First-principles data

The (110) surface of chalcopyrite CuGaSe2 (space group I-42d) (5.9 Å film) was studied in GGA-PBEsol, where its ionization potential (IP) equals 5.33 eV.

A (100)-oriented surface of Be₂SnSiP₄ (space group No. 82) (10.5 Å thick) was studied in HSE, where its ionization potential (IP) equals 5.18 eV.

The (010) surface of Ga3Al3Sb2PAs3 (space group Cm) (6.1 Å film) was studied in HLE16, where its ionization potential (IP) equals 6.41 eV.

Within PBEsol+U, a (100)-oriented surface of TiRuO₃ (space group No. 11) (10.4 Å thick) is found to have an ionization potential (IP) of 5.44 eV.

Within TM, an isolated sheet of InSbSe₃ (space group No. 36) (number of layers: 1) is found to have an ionization potential (IP) of 5.18 eV.

A (010)-oriented surface of Pb₃TeO₄I₂ (space group No. 38) (11.4 Å thick) was studied in HSE, where its ionization potential (IP) equals 6.97 eV.

Within HSEsol, a (100)-oriented surface of Cs₂PbCl₂At₂ (space group No. 139) (5.7 Å thick) is found to have an ionization potential (IP) of 5.92 eV.

A (010)-oriented surface of Pb₃S₂Te (space group No. 15) (13.0 Å thick) was studied in HISS, where its ionization potential (IP) equals 5.22 eV.